DFT results

r²SCAN run on CaCu2SiSe4 [I-42m, tetragonal] finished: G-modulus = 12.8 GPa, elastic modulus (E) = 35.6 GPa, lateral contraction ratio ν = 0.39, ρ_calc = 4.60 g/cm^3, bulk modulus −V(∂P/∂V) = 48.2 GPa, universal anisotropy factor AU = 1.7